When Ag is calculated with GFN1-xTB (tight binding), the Hill shear modulus is 23.51 GPa, the isotropic Young's modulus in the Voigt–Reuss–Hill (VRH) scheme is 65.95 GPa, the C11 is 132.9 GPa, the C12 is 103.2 GPa and the C44 is 31.99 GPa. Experiment gives it a shear modulus of 30.3 GPa (293 K, isotropic aggregate), a Young's modulus of 76 GPa (fcc, 293 K), a C11 of 124 GPa (A1, single crystal, 298 K, adiabatic), a C12 of 90.7 GPa (fcc, single crystal, 298 K, adiabatic) and a C44 of 46.1 GPa (A1, single crystal, 298 K, adiabatic).
When SnSi7 in P-43m is calculated with LDA, the Hill shear modulus is 54.22 GPa, the isotropic Young's modulus in the Voigt–Reuss–Hill (VRH) scheme is 134.7 GPa, the C11 is 142.1 GPa, the C12 is 59.63 GPa and the C44 is 65.10 GPa.
We ran PET-OMat-S (machine-learned potential) on PdNiSi2 in No. 99 and found that its Hill shear modulus is 53.04 GPa, its isotropic Young's modulus in the Voigt–Reuss–Hill (VRH) scheme is 143.3 GPa, its C11 is 176.2 GPa, its C12 is 156.4 GPa, its C13 is 123.0 GPa and its C33 is 300.9 GPa.
We ran PET-OMat-S (machine-learned potential) on V2CrTa3C6 in C2/m and found that its Hill shear modulus is 175.1 GPa and its isotropic Young's modulus in the Voigt–Reuss–Hill (VRH) scheme is 429.7 GPa.
When chalcopyrite ZnGeAs2 in No. 122 is calculated with LDA, the Hill shear modulus is 43.32 GPa, the isotropic Young's modulus in the Voigt–Reuss–Hill (VRH) scheme is 108.4 GPa, the C11 is 112.7 GPa, the C12 is 52.94 GPa and the C13 is 52.72 GPa.
We ran PET-OMAD-S (machine-learned potential) on Cs2Mg5Sn3 in No. 139 and found that its Hill shear modulus is 12.79 GPa, its isotropic Young's modulus in the Voigt–Reuss–Hill (VRH) scheme is 31.77 GPa, its C11 is 47.34 GPa, its C12 is 1.79 GPa, its C13 is 15.47 GPa and its C33 is 25.97 GPa.
When ZrAg in No. 123 is calculated with PET-MAD-S 1.6 (machine-learned potential), the Hill shear modulus is 24.75 GPa, the isotropic Young's modulus in the Voigt–Reuss–Hill (VRH) scheme is 68.83 GPa, the relative energy E_rel (reference: P4/nmm structure) is 120.6 meV per atom, the isotropic Poisson ratio (VRH) is 0.391, the polycrystalline P-wave velocity is 4.066 km/s and the shear sound speed (polycrystalline) is 1.723 km/s.
When Se in Pm-3m is calculated with CHGNet 0.3.0 (machine-learned potential), the Hill shear modulus is 11.86 GPa, the isotropic Young's modulus in the Voigt–Reuss–Hill (VRH) scheme is 34.09 GPa, the C11 is 134.8 GPa, the C12 is 68.05 GPa, the C44 is 4.90 GPa and the isotropic Poisson ratio (VRH) is 0.437. Experiment gives Se (amorphous) a shear modulus of 3.74 GPa (glass, listed for glass transition range), a Young's modulus of 10.21 GPa (derived from measured elastic constants) and a Poisson's ratio of 0.343 (ultrasonic).
We ran PBEsol on Hg2Mg4Se3Te3 in No. 156 (remark: doubtful) and found that its Hill shear modulus is 10.91 GPa, its isotropic Young's modulus in the Voigt–Reuss–Hill (VRH) scheme is 30.13 GPa, its C11 is 57.36 GPa, its C12 is 40.19 GPa, its C13 is 30.74 GPa and its C33 is 61.87 GPa.
We ran r²SCAN on cubic LaAlO3 in Pm-3m and found that its Hill shear modulus is 143.9 GPa, its isotropic Young's modulus in the Voigt–Reuss–Hill (VRH) scheme is 352.2 GPa, its C11 is 362.5 GPa, its C12 is 137.1 GPa and its C44 is 169.6 GPa.
We ran PBE on Ge in P43212 and found that its Hill shear modulus is 41.89 GPa, its isotropic Young's modulus in the Voigt–Reuss–Hill (VRH) scheme is 98.93 GPa, its C11 is 136.6 GPa, its C12 is 19.37 GPa and its C13 is 24.24 GPa. Measurements on Ge (cubic, Fd-3m) find a Young's modulus of 130.3 GPa (298 K). Measurements on Ge (diamond cubic, Fd-3m) find a shear modulus of 52 GPa (300 K, square root of c44(c11-c12)/2 from single-crystal constants).
We ran PET-OMat-S (machine-learned potential) on Al5Sb3As2 in I-4m2 and found that its Hill shear modulus is 31.71 GPa, its isotropic Young's modulus in the Voigt–Reuss–Hill (VRH) scheme is 79.79 GPa, its C11 is 103.0 GPa, its C12 is 22.02 GPa, its C13 is 40.29 GPa and its C33 is 83.93 GPa.
When CuAu-ordered Ga2PAs in No. 115 is calculated with GFN1-xTB (tight binding), the Hill shear modulus is 33.55 GPa, the isotropic Young's modulus in the Voigt–Reuss–Hill (VRH) scheme is 85.42 GPa, the C11 is 114.1 GPa, the C12 is 29.06 GPa, the C13 is 46.06 GPa and the C33 is 94.49 GPa.
When IrCoSi2 in No. 26 is calculated with MACE-MPA-0 (machine-learned potential), the Hill shear modulus is 86.06 GPa, the isotropic Young's modulus in the Voigt–Reuss–Hill (VRH) scheme is 223.8 GPa, the isotropic Poisson ratio (VRH) is 0.301, the polycrystalline P-wave velocity is 5.550 km/s, the shear sound speed (polycrystalline) is 2.963 km/s and the Debye temperature derived from elastic moduli is 418.9 K.
We ran LDA on HfS2 in No. 164 (at the lattice parameters of HfSe2) and found that its Hill shear modulus is 17.40 GPa, its isotropic Young's modulus in the Voigt–Reuss–Hill (VRH) scheme is 37.99 GPa, its C11 is 117.1 GPa, its C12 is 12.52 GPa and its C13 is -3.94 GPa.
When Mg2Zn3O5 in Cm is calculated with SevenNet-l3i5 (machine-learned potential), the Hill shear modulus is 41.29 GPa and the isotropic Young's modulus in the Voigt–Reuss–Hill (VRH) scheme is 111.5 GPa.
When Ca4PSbO in No. 38 (Amm2-ordered, unlike-pair fraction 67%) is calculated with MACE-MPA-0 (machine-learned potential), the Hill shear modulus is 32.31 GPa, the isotropic Young's modulus in the Voigt–Reuss–Hill (VRH) scheme is 79.88 GPa, the highest phonon frequency at q = 0 for the cell used in the calculation is 421.2 cm^-1 and the total energy with respect to the I4mm-ordered phase is 16.43 meV per atom.
We ran PET-OMat-S (machine-learned potential) on Ta4Si3Ge in No. 47 and found that its Hill shear modulus is 76.55 GPa and its isotropic Young's modulus in the Voigt–Reuss–Hill (VRH) scheme is 199.4 GPa.
We ran MACE-MPA-0 (machine-learned potential) on BaAl2SnO6 in P4/mmm and found that its Hill shear modulus is 36.81 GPa, its isotropic Young's modulus in the Voigt–Reuss–Hill (VRH) scheme is 102.7 GPa, its C11 is 193.7 GPa, its C12 is 177.7 GPa, its C13 is 112.8 GPa and its C33 is 279.9 GPa.
When NiMo2 in No. 139 is calculated with PET-OMat-S (machine-learned potential), the Hill shear modulus is 49.03 GPa, the isotropic Young's modulus in the Voigt–Reuss–Hill (VRH) scheme is 136.8 GPa, the C11 is 288.9 GPa, the C12 is 225.9 GPa, the C13 is 168.8 GPa and the C33 is 266.1 GPa.
When GeSi3C4 in No. 156 (at the lattice parameters of SnSi3C4) is calculated with PBE, the Hill shear modulus is 156.4 GPa, the isotropic Young's modulus in the Voigt–Reuss–Hill (VRH) scheme is 341.8 GPa, the C11 is 369.6 GPa, the C12 is 45.24 GPa and the C13 is 10.00 GPa.
We ran MACE-MPA-0+D3(BJ) (machine-learned potential) on Al4TeSe2S in No. 156 and found that its Hill shear modulus is 14.76 GPa, its isotropic Young's modulus in the Voigt–Reuss–Hill (VRH) scheme is 37.69 GPa, its C11 is 61.12 GPa, its C12 is 20.60 GPa, its C13 is 14.70 GPa and its C33 is 38.77 GPa.
We ran MEAM (force field) on Mn3Fe8Co in No. 155 and found that its Hill shear modulus is 46.11 GPa, its isotropic Young's modulus in the Voigt–Reuss–Hill (VRH) scheme is 126.9 GPa, its C11 is 236.3 GPa, its C12 is 148.1 GPa, its C13 is 123.9 GPa and its C33 is 270.1 GPa.
When Ti2VWMn4 in No. 166 is calculated with PET-OMat-S (machine-learned potential), the Hill shear modulus is 94.38 GPa, the isotropic Young's modulus in the Voigt–Reuss–Hill (VRH) scheme is 246.0 GPa, the C11 is 326.6 GPa, the C12 is 138.2 GPa, the C13 is 159.3 GPa and the C33 is 307.3 GPa.